* Hf0.5Zr0.5O2 in the tetragonal P42/nmc structure with Ga replacing 6.25% of the cations, charge-balanced by vacancies on 1.56% of the O sites, clamped to the polar phase's (111) plane at -2% biaxial strain, in its own lowest orientation, one quasi-random Hf15Zr15Ga2O63 cell: DFT-PBEsol (remark: not checked against measurements; the tetragonal cell is distorted, and is tetragonal only on average) pseudocubic lattice parameter, shortest axis 5.075 Å, middle pseudocubic lattice parameter 5.090 Å, max(a_pc, b_pc, c_pc) 5.210 Å
* cyclo-CH2CH2CH2CH2CH2CH2CH2CH adsorbed on Ir(211): rev-vdW-DF2 shortest C–Ir bond length between adsorbate and surface 2.09 Å, shortest H–Ir bond length between adsorbate and surface 1.86 Å, d_max(C-H) within the adsorbate 1.21 Å, largest C-C bond length inside the adsorbate 1.55 Å
* vacuum-separated HfO2 (111) slab containing 5 cation layers and constructed from the monoclinic structure (space group P21/c), with 6 H2O taken up on each face per 49 Å² cell: r2SCAN+rVV10 (remark: not checked against measurements; some molecules are loosely bound and turn easily; sensitive to the arrangement of H; the k-mesh can miss a band edge) IP (average of both sides) 6.03 eV, electron affinity χ (two-surface average) 1.29 eV, calculated band-gap energy (counting any surface states) 4.74 eV
* CHCHCHC + O → CCHCHC + OH reaction with all species adsorbed on Mo(110): harmonic transition-state theory on r2SCAN+rVV10//rev-vdW-DF2 (remark: the same calculation in rev-vdW-DF2 missed its lab check on barriers) log10(k_f/s⁻¹) at 200 °C, per site at unit coverages -0.9, log10(k_f/s⁻¹) at 300 °C, per site at unit coverages 1.6, log10(k_f/s⁻¹) at 400 °C, per site at unit coverages 3.3, base-10 logarithm of the per-site reverse rate constant in s⁻¹ at 300 °C and unit coverages 8.3
* zinc-blende aluminum antimonide, C_Al center, charge +1, no free-carrier scattering: HSE06 (partly with r2SCAN force constants) + T-matrix and Boltzmann transport (remark: the same calculation in r2SCAN missed its lab check on dopants that give free carriers; the defect's scattering is probably a little low) concentration of defects at which the phonon thermal conductivity at room temperature falls by 10% 4.8e+18 cm⁻³, concentration of defects at which the phonon thermal conductivity at room temperature falls by 50% 8.4e+19 cm⁻³
* low-density a-InGaZnO4 (ρ = 5.24 g/cm³), Zn atom (bonded to 4 O at 1.88 to 2.02 Å), defect-free, quenched sample 1: HSE06 on r2SCAN geometries (remark: such values missed their lab check; a learned potential made the glass) ⁶⁷Zn NQCC (C_Q) -19.7 MHz
* non-crystalline In-Zn oxide of metal composition In:Zn = 1:3, O atom (neighbours Zn at 1.94 Å (which has 4 O), Zn at 1.97 Å (4 O), In at 2.29 Å (5 O), In at 2.47 Å (6 O); 1.57 Å from the defect) at an O vacancy holding one H (charge -1; as H on metal; the missing O was bonded to 2 In and 2 Zn; nearest metals Zn at 1.8 Å, In at 2.0 Å, In at 2.3 Å, Zn at 2.4 Å and Zn at 3.3 Å): HSE06 ΔSCF on r2SCAN geometries (remark: not checked against measurements; a learned potential made the glass; it may ionize in a larger cell; metals trap two of the electrons, and in HSE06 such forms are almost never as stable as charge +1; without the cell's charged background, about 0.2 eV higher per unit of positive charge) O 1s core-level shift (CLS) from the mean O binding energy in the pristine film -0.76 eV
* bare, unpassivated (10-10) AlN, intact adsorbed SF6, coverage 1.08 per nm²: r2SCAN on r2SCAN+rVV10 geometries (remark: at best metastable, as a reacted form is lower) adsorption-induced vacuum level shift ΔE_vac (relative to the surface without adsorbate) -0.65 eV
* gas-phase dissociative ionization e⁻ + Sc(SiMe3)Cl2 → ScCl2 + SiMe3⁺ + 2 e⁻: PBE0-D3(BJ)//ωB97X-D3(BJ) (remark: not checked against measurements) thermodynamic threshold (T = 0 K) 8.54 eV
* a-SiO2 (4.1 OH/nm²), (ethylcyclopentadienyl)(pyrrolyl)ruthenium adsorbed on a full inhibitor layer of acetic acid (bound by AcOH + OH* → C2H3O2* + H2O; 3.4 per nm²), 1.45 nm² cell: transition-state theory on rev-vdW-DF2//r2SCAN+rVV10 (remark: not checked against measurements; one patch of a glass that a learned potential made; the slab has a lower form; with estimated vibrations) Arrhenius parameter E_a of molecular desorption at 250 °C 0.51 eV, log10[k_des,mol (s⁻¹)] at 150 °C 11.8, log10[k_des,mol (s⁻¹)] at 250 °C 13.0
* layered hexagonal Al0.67Sc0.33N doped with 16.7 cat% B, held flat, clamped to the wurtzite phase's (0001) plane at +1% biaxial strain, one quasi-random Al24Sc16B8N48 cell: r2SCAN+rVV10 effective coordination number of aluminum 3.6, mean bond length around Al 1.887 Å, effective coordination number of scandium 4.3, mean bond length around Sc 2.090 Å, effective coordination number of boron 2.6, mean bond length around B 1.449 Å
* gas-phase reaction GaHBr2 → GaBr2 + H: PBE0-D3(BJ) Ga-H internuclear distance to the outgoing ligand in the undissociated reactant 1.534 Å, Σ(Wiberg-Mayer bond orders) to the leaving ligand 0.89, relaxed force constant of the dissociating bond 247 N/m, q_Bader(leaving ligand) in the reactant -0.30 e, vertical electronic dissociation energy (unrelaxed fragments) 316 kJ mol⁻¹